DFT results

Formula & Functional & W_sep [J/m²] & Shortest interfacial contact distance [Å] & Potential step due to the interface dipole [eV] \\
\hline
CuCl(110)/Si(100) interface, coincidence cell 3 & r²SCAN+rVV10 & 1.14 & 2.18 & 0.335 \\